DFT results

transition-state theory on ωB97M-V//r2SCAN+rVV10 run on a-Al₂O₃ with an OH site density of 7.2 sites/nm², reaction O-H* + SiMe3Cl → O-SiMe3* + HCl (SiMe3Cl = chlorotrimethylsilane), 1.11 nm² surface unit cell, gas-phase pressure of 10 Pa (remark: r2SCAN+rVV10 missed its lab check on sticking probabilities; a lower path may exist; one patch of a glass that a learned potential made; other bonds change too; the slab has a lower form) finished: log10 of the net turnover frequency in s⁻¹ at 150 °C, neglecting competing reactions = 0.1, log10 of the net turnover frequency in s⁻¹ at 250 °C, neglecting competing reactions = -0.2, log10 of the net turnover frequency in s⁻¹ at 350 °C, neglecting competing reactions = -0.4, log10 of the net turnover frequency in s⁻¹ at 450 °C, neglecting competing reactions = -0.5
transition-state theory on optB88-vdW//r2SCAN+rVV10 run on clean Mo(110) surface, reaction Hf(NEtMe)4 → Hf(NEtMe)3* + NEtMe* (Hf(NEtMe)4 = tetrakis(ethylmethylamido)hafnium), 1.12 nm² surface unit cell, gas-phase pressure of 10 Pa (remark: r2SCAN+rVV10 missed its lab check on sticking probabilities; an unconfirmed saddle; crowded by its periodic images; the product can fall back, so it assumes a further step that takes 1 s; with estimated vibrations) finished: log10 of the net turnover frequency in s⁻¹ at 150 °C, neglecting competing reactions = -0.8, log10 of the net turnover frequency in s⁻¹ at 250 °C, neglecting competing reactions = -0.7, log10 of the net turnover frequency in s⁻¹ at 350 °C, neglecting competing reactions = -0.7, log10 of the net turnover frequency in s⁻¹ at 450 °C, neglecting competing reactions = -0.6
transition-state theory on optB88-vdW//r2SCAN+rVV10 run on Cl/Si(100)-(2×1) at one Cl per dimer atom, reaction GeCl4 → GeCl3* + Cl* (opening one of the surface's Si-Si bonds), 1.18 nm² surface unit cell, gas-phase pressure of 10 Pa (remark: r2SCAN+rVV10 missed its lab check on sticking probabilities; a higher saddle may lie on the way; its electronic state is in doubt; the product can fall back, so it assumes a further step that takes 1 s; the saddle covers only part of the step) finished: log10 of the net turnover frequency in s⁻¹ at 150 °C, neglecting competing reactions = -25.3, log10 of the net turnover frequency in s⁻¹ at 250 °C, neglecting competing reactions = -22.9, log10 of the net turnover frequency in s⁻¹ at 350 °C, neglecting competing reactions = -21.3, log10 of the net turnover frequency in s⁻¹ at 450 °C, neglecting competing reactions = -20.0
transition-state theory on optB88-vdW//r2SCAN+rVV10 run on a-SiO₂ with an OH site density of 4.1 sites/nm², reaction [C2H3O2]* + RuCp2 → C5H5* + [C2H3O2]Ru(C5H5) (RuCp2 = bis(cyclopentadienyl)ruthenium) at a full inhibitor layer of acetic acid (bound by AcOH + OH* → C2H3O2* + H2O; 3.4 per nm²), 1.45 nm² surface unit cell, gas-phase pressure of 10 Pa (remark: not checked against measurements; from a constrained structure, not a true saddle; one patch of a glass that a learned potential made; the separated products may be too high; the slab has a lower form; with estimated vibrations) finished: log10 of the net turnover frequency in s⁻¹ at 150 °C, neglecting competing reactions = -35.5, log10 of the net turnover frequency in s⁻¹ at 250 °C, neglecting competing reactions = -28.9, log10 of the net turnover frequency in s⁻¹ at 350 °C, neglecting competing reactions = -24.4
transition-state theory on optB88-vdW//r2SCAN+rVV10 run on bare TiN(100), reaction [C2H3O2]* + Ru(tmm)(CO)3 → [C2H3O2]Ru(tmm)(CO)2* + CO (Ru(tmm)(CO)3 = tricarbonyl(trimethylenemethane)ruthenium) at a full inhibitor layer of acetic acid (bound by AcOH → C2H3O2* + ½ H2; 5.6 per nm²), less one molecule per cell,, 1.78 nm² cell, gas at 10 Pa (remark: not checked against measurements; an upper limit; from a constrained structure, not a true saddle; other bonds change too; the final products' energy is unknown; the true top may be higher; with estimated vibrations) finished: log10 of the net turnover frequency in s⁻¹ at 150 °C, neglecting competing reactions = -12.0, log10 of the net turnover frequency in s⁻¹ at 250 °C, neglecting competing reactions = -9.5, log10 of the net turnover frequency in s⁻¹ at 350 °C, neglecting competing reactions = -8.0
transition-state theory on rev-vdW-DF2//r2SCAN+rVV10 run on clean W(110) surface, reaction Mo(CO)6 → Mo(CO)5* + CO* at a full inhibitor layer of 1,2,4-triazole (bound by triazole → C2H3N3*; 2.7 per nm²), 1.48 nm² surface unit cell, gas-phase pressure of 10 Pa (remark: not checked against measurements; an unconfirmed saddle; the product can fall back, so it assumes a further step that takes 1 s; with estimated vibrations) finished: log10 of the net turnover frequency in s⁻¹ at 150 °C, neglecting competing reactions = 2.9, log10 of the net turnover frequency in s⁻¹ at 250 °C, neglecting competing reactions = -0.7, log10 of the net turnover frequency in s⁻¹ at 350 °C, neglecting competing reactions = -3.0
transition-state theory on HSE06-D3(BJ)//r2SCAN+rVV10 run on clean amorphous HfO₂, reaction MoCl5 → MoCl4* + Cl* at a full inhibitor layer of aniline (bound by aniline → C6H6N* + H*; 1.7 per nm²), less one molecule per cell,, 1.19 nm² surface unit cell, gas-phase pressure of 10 Pa (remark: not checked against measurements; one patch of a glass that a learned potential made; the product can fall back, so it assumes a further step that takes 1 s; the reference layer relaxed to a lower form; with estimated vibrations) finished: log10 of the net turnover frequency in s⁻¹ at 250 °C, neglecting competing reactions = -1.4, log10 of the net turnover frequency in s⁻¹ at 400 °C, neglecting competing reactions = -1.1, log10 of the net turnover frequency in s⁻¹ at 550 °C, neglecting competing reactions = -0.9
transition-state theory on r2SCAN+rVV10 run on clean Cu(111) surface, reaction Si(nPr)Cl3 → SiC3H7Cl2* + Cl* (Si(nPr)Cl3 = trichloro(propyl)silane), 0.88 nm² surface unit cell, gas-phase pressure of 10 Pa (remark: this method missed its lab check on sticking probabilities; with estimated vibrations) finished: log10 of the net turnover frequency in s⁻¹ at 150 °C, neglecting competing reactions = -4.1, log10 of the net turnover frequency in s⁻¹ at 250 °C, neglecting competing reactions = -3.4, log10 of the net turnover frequency in s⁻¹ at 350 °C, neglecting competing reactions = -2.9, log10 of the net turnover frequency in s⁻¹ at 450 °C, neglecting competing reactions = -2.9
transition-state theory on HSE06-D3(BJ)//r2SCAN+rVV10 run on a-Ta₂O₅ with an OH site density of 4.7 sites/nm², reaction O-H* + MoO2Cl2 → O-MoO2Cl* + HCl at a full inhibitor layer of (dimethylamino)trimethylsilane (bound by SiMe3(NMe2) + H* → SiC3H9* + C2H7N; 3.9 per nm²), less one molecule per cell,, 1.27 nm² surface unit cell, gas-phase pressure of 10 Pa (remark: not checked against measurements; one patch of a glass that a learned potential made; the slab has a lower form; with estimated vibrations) finished: log10 of the net turnover frequency in s⁻¹ at 250 °C, neglecting competing reactions = 1.0, log10 of the net turnover frequency in s⁻¹ at 400 °C, neglecting competing reactions = 0.7, log10 of the net turnover frequency in s⁻¹ at 550 °C, neglecting competing reactions = 0.5
transition-state theory on rev-vdW-DF2//r2SCAN+rVV10 run on a-TiO₂ with an OH site density of 4.1 sites/nm², reaction O-H* + MoCl5 → O-MoCl4* + HCl at a full inhibitor layer of bis(dimethylamino)dimethylsilane (bound by SiMe2(NMe2)2 + H* → SiC4H12N* + C2H7N; 2.0 per nm²), less one molecule per cell,, 1.46 nm² surface unit cell, gas-phase pressure of 10 Pa (remark: not checked against measurements; one patch of a glass that a learned potential made; with estimated vibrations) finished: log10 of the net turnover frequency in s⁻¹ at 250 °C, neglecting competing reactions = 3.0, log10 of the net turnover frequency in s⁻¹ at 400 °C, neglecting competing reactions = 2.2, log10 of the net turnover frequency in s⁻¹ at 550 °C, neglecting competing reactions = 1.7
transition-state theory on rev-vdW-DF2//r2SCAN+rVV10 run on NH₂/NH-terminated amorphous Si₃N₄ (4.3 NH₂/nm², 4.3 NH/nm²), reaction [C4H10O3Si]H* + HfCp(NMe2)3 → [C4H10O3Si]Hf(C5H5)(NMe2)2* + HNMe2 (HfCp(NMe2)3 = (cyclopentadienyl)tris(dimethylamido)hafnium) at a full inhibitor layer of butyltrihydroxysilane (bound by Si(nBu)(OH)3 + NH2* → SiC4H11O3* + NH3; 3.4 per nm²), less one molecule per cell,, 1.16 nm² surface unit cell, gas-phase pressure of 10 Pa (remark: not checked against measurements; its edge-sharing tetrahedra may be unusually reactive; one patch of a glass that a learned potential made; the reference layer relaxed to a lower form; the slab has a lower form; with estimated vibrations) finished: log10 of the net turnover frequency in s⁻¹ at 150 °C, neglecting competing reactions = 4.1, log10 of the net turnover frequency in s⁻¹ at 250 °C, neglecting competing reactions = 4.0, log10 of the net turnover frequency in s⁻¹ at 350 °C, neglecting competing reactions = 3.5
transition-state theory on rev-vdW-DF2//r2SCAN+rVV10 run on clean Ru(0001) surface, reaction HfCp2Cl2 → Hf(C5H5)2Cl* + Cl* (HfCp2Cl2 = dichlorobis(cyclopentadienyl)hafnium) at a full inhibitor layer of acetylacetone (enol) (bound by Hacac → C5H7O2* + ½ H2; 2.5 per nm²), 1.57 nm² surface unit cell, gas-phase pressure of 10 Pa (remark: not checked against measurements; from a constrained structure, not a true saddle; other bonds change too; the inhibitors move aside, over an unknown barrier; the product can fall back, so it assumes a further step that takes 1 s; the top may be a constrained point on the way into the layer; with estimated vibrations) finished: log10 of the net turnover frequency in s⁻¹ at 150 °C, neglecting competing reactions = -7.9, log10 of the net turnover frequency in s⁻¹ at 250 °C, neglecting competing reactions = -9.2, log10 of the net turnover frequency in s⁻¹ at 350 °C, neglecting competing reactions = -10.0
transition-state theory on HSE06-D3(BJ)//r2SCAN+rVV10 run on amorphous WO3 with 4.1 OH per nm² (a model of tungsten's native oxide), reaction O-H* + MoCl5 → O-MoCl4* + HCl at a full inhibitor layer of butylphosphonic acid (bound by BuPO3H2 + OH* → PC4H10O3* + H2O; 1.4 per nm²), less one molecule per cell,, 1.46 nm² cell, gas at 10 Pa (remark: not checked against measurements; one patch of a glass that a learned potential made; with estimated vibrations) finished: log10 of the net turnover frequency in s⁻¹ at 250 °C, neglecting competing reactions = 3.6, log10 of the net turnover frequency in s⁻¹ at 400 °C, neglecting competing reactions = 2.7, log10 of the net turnover frequency in s⁻¹ at 550 °C, neglecting competing reactions = 2.1